* AuCuZn2 in Pmmn, no. 59, -0.8% biaxial strain parallel to (001): vdW-DF3-opt1 theoretical energy band gap 0.00 eV
* ordered MoIn0.5Ga0.5O4 in Imm2, no. 44: MN15-L mean density of states in a window of roughly ±0.4 eV centred on EF 0.196 states/eV per atom, spin polarization ratio near the Fermi energy 99.40 %, highest spin moment of any atom 1.436 μ_B